Simulation summary

crystal  space group  theory  result
RbAuF6  R-3m  PET-MAD-S 1.6 (machine-learned potential)  lowest optical phonon frequency at Γ (imaginary shown as negative) -74.35 cm-1
Ca2HgPb  Fm-3m  r2SCAN  lowest optical phonon frequency at Γ (imaginary shown as negative) 46.14 cm-1
ScSi2  Cmcm  PBEsol  lowest optical phonon frequency at Γ (imaginary shown as negative) 161.2 cm-1
Cs2AgAlCl6  Fm-3m  r2SCAN  lowest optical phonon frequency at Γ (imaginary shown as negative) 56.42 cm-1; mean electronic dielectric constant ε_∞ 3.147; zero-frequency electronic refractive index (directional average) 1.774; optical anisotropy Δn (n_e − n_o) 0.000
Ag2Al7  P-31m  EAM (force field)  lowest optical phonon frequency at Γ (imaginary shown as negative) 81.54 cm-1
CaPdO3  P6322  r2SCAN  lowest optical phonon frequency at Γ (imaginary shown as negative) 106.7 cm-1; mean electronic dielectric constant ε_∞ 5.126; zero-frequency electronic refractive index (directional average) 2.264; optical anisotropy Δn (n_e − n_o) 0.730
Ta4NiAl  I422  EAM (force field)  lowest optical phonon frequency at Γ (imaginary shown as negative) 47.38 cm-1
W2MoS6  Cm  rVV10  lowest optical phonon frequency at Γ (imaginary shown as negative) 104.8 cm-1